Simulation summary

Dy2O3 (Ia-3), Br on O's site by DD-RSH-CAM -> r$_{min}$(Br–Dy), charge state q = +1 2.60 angstrom, magnitude of the Br displacement from its lattice site for defect charge +1 0.49 angstrom, r$_{min}$(Br–Dy), charge state q = 0 2.60 angstrom, magnitude of the Br displacement from its lattice site for defect charge 0 0.48 angstrom, r$_{min}$(Br–Dy), charge state q = -1 2.59 angstrom, magnitude of the Br displacement from its lattice site for defect charge -1 0.46 angstrom